{"compound": "one carbon atom introduced into the amorphous Ti42C17N41 structure", "system": "in one cell, at the highest saddle of the easiest endless path, with nearby atoms C 1.36, Ti 2.00, Ti 2.01, Ti 2.22 Å away", "method": "r²SCAN", "remark": "a learned potential made the glass; no mode is imaginary here, as the unstable one also moves the host", "carbon vibrational wavenumber in the fixed host (lowest of three modes) [cm⁻¹]": 131, "frequency of the second-lowest of the three carbon vibrational modes with the host held fixed [cm⁻¹]": 576, "C vib. freq. (highest of 3, fixed host) [cm⁻¹]": 1054}